At the r²SCAN+rVV10 level, RhBi2 [Pa-3] shows a magnetic moment per atom of 0.00 μ_B/atom.
At the r²SCAN level, FeNiP6 [C2/m] shows a mean atomic volume of 14.4 Å³ per atom.
At the r²SCAN level, the (010) facet of Cs8(NO2)(N3)7 [Pc] shows a γ_surf of 1.02 J m-2.
At the r²SCAN level, the (131) facet of Hf3Ti3C5O [Cm] shows a ΔE_ads of undissociated CH4 at the r²SCAN level of -0.15 eV.
According to r²SCAN+rVV10, Ba4La(BO3)3Te [C2221] has a mean atomic volume of 17.3 Å³ per atom.
According to r²SCAN, the (102) surface of MnB2 [Pnma] has a vacuum work function of 3.96 eV. Measurements on MnB2 (P6/mmm) find a work function of 4.13 eV (298 K).
At the r²SCAN level, Sc2NiGe6 [C2/m] shows a mean atomic volume of 17.4 Å³ per atom.
According to r²SCAN, PbIn2O5 [Cmcm] has a calculated electronic band gap of 0.79 eV.
According to r²SCAN+U, NiSb2O6 [P42/mnm] has a G of 103 GPa and a tensile modulus of 263 GPa.
At the r²SCAN level, CaMgGaTaO6 [Pc] shows a B0 of 177 GPa.
According to r²SCAN+D4, Sc2CI2 [P-3m1] has an interlayer sliding barrier of 0.87 meV/Å^2 and a sliding energy barrier (higher value if there are two interlayer gaps) of 0.87 meV/Å^2.
According to r²SCAN+U, MnAl3Cr4O12 [P-1] has a G of 113 GPa and a tensile modulus of 293 GPa.